Compound	Symmetry	System	Theory	Remark	Isotropic hyperfine parameter a(⁶⁹Ga) [MHz]	⁶⁹Ga anisotropic hyperfine parameter b (A∥ = a + 2b) [MHz]
indium gallium zinc oxide	P2/m	N_O center, Ga and Zn ordered in rows, charge +1, spin 1, on the O site with 2 Ga and 2 Zn at a mean 1.99 Å, about Cs symmetry, nucleus: Ga with 4 O at 1.84 to 1.88 Å, 2.67 Å from the atom with the most spin	DD-PBE0 on HSE06 geometries	this charge is never the stable one; the isotropic part lacks core polarization	-28.8	0.63
wurtzite gallium(III) nitride	-	Co_Ga center, charge -1, spin 3/2, about C3v symmetry, nucleus: Ga with 4 N at 1.94 to 1.95 Å, 5.17 Å from the atom with the most spin	hybrid DFT (HSE06)	the isotropic part lacks core polarization	0.54	0.20
β-Ga2O3	C2/m	Cu on Ga's site, charge +1, spin 3/2, on the Ga site with 6 O at a mean 2.00 Å, about Cs symmetry, nucleus: Ga with 4 O at 1.82 to 1.89 Å, 3.4 Å from the atom with the most spin, mean of 2 alike	r2SCAN on HSE06 geometries	the isotropic part lacks core polarization; in a test radical the isotropic part was over 25% off the all-electron value	-17.6	0.65